{"formula": "Ir(111), with a quarter layer of O in fcc hollows (2×2)", "case": "O atom (in C4CrO4; bonded to C; one of 3 alike) of reacted Cr(CO)6 (split into C4CrO4 (on Ir), CO2 (with O from the slab, with no bond to the surface) and CO (on Ir)), coverage 0.98 per nm²", "xc": "r2SCAN ΔSCF on r2SCAN+rVV10 geometries", "remark": "not checked against measurements; other products may be lower", "BE(O 1s) + Φ(adsorbate-free surface) − BE(O 1s, O bonded to C in Cr(CO)₆ gas) [eV]": -2.15, "O 1s BE shift, initial-state part (adsorbate-free surface WF added, reference: O bonded to C in gas-phase Cr(CO)₆) [eV]": -0.01, "electronic relaxation part of the work-function-corrected oxygen 1s XPS shift vs. O attached to C in Cr(CO)₆ vapour (Φ of the adsorbate-free surface added) [eV]": -2.14}
{"formula": "Re6/Cu(100)", "case": "unreacted with the surface", "xc": "r2SCAN+rVV10", "remark": "this method missed its lab check", "energy change on going from the flat-lying to the heaped or upright form [eV]": 0.71}